DFT results

Calculations on ScNbC2 (space group P4/mmm) with DFT-PBE (remark: without LO-TO splitting) yield a maximum zone-center phonon frequency (no LO-TO splitting) of 604 cm^-1. With PET-OMat-S (machine-learned potential), we obtain for CoZnO2 (space group No. 156) a c44 of 29.85 GPa, a Voigt-Reuss-Hill Poisson ratio ν_VRH of 0.384, a longitudinal sound speed in the polycrystalline material of 5.811 km/s, a transverse elastic wave velocity in the polycrystal of 2.520 km/s and a ΘD (elastic) of 366.6 K.